Calculated properties

GGA-PBEsol gives Ba4CaS5 [I4/mmm] a m<sub>e</sub>* of 0.44 m₀. r²SCAN predicts that LuAgS2 [C2] has a m<sub>e</sub>* of 0.49 m₀. GGA-PBEsol predicts that CsLiPdF6 [P312] has a m<sub>e</sub>* of 4.39 m₀. HSE gives In2AlGa3Sb6 [P1] a m<sub>e</sub>* of 0.04 m₀.